At the r2SCAN level, Hf5Si3 [P63/mcm] shows a W_adh with Cu(111) (DFT, r²SCAN) of 2.99 J m-2.
At the r2SCAN level, Hf2Sn [Pnma] shows a W_adh with Cu(111) (DFT, r²SCAN) of 2.35 J m-2, a specific interfacial energy in contact with copper (111) using the r2SCAN functional of 0.97 J m-2 and a r2SCAN wetting ratio with Cu(111) of 0.749.
At the r2SCAN level, NdSbSc [I4/mmm, No. 139] shows a W_adh with Cu(111) (DFT, r²SCAN) of 1.69 J m-2, a specific interfacial energy in contact with copper (111) using the r2SCAN functional of 0.63 J m-2 and a r2SCAN wetting ratio with Cu(111) of 0.54.
According to r2SCAN, BaNi2Si2 [Cmcm, No. 63] (partner: Cu(111), face: (0 0 1)) has a W_adh with Cu(111) (DFT, r²SCAN) of 0.81 J m-2, a r2SCAN wetting ratio with Cu(111) of 0.26 and a specific interfacial energy in contact with copper (111) using the r2SCAN functional of 1.61 J m-2.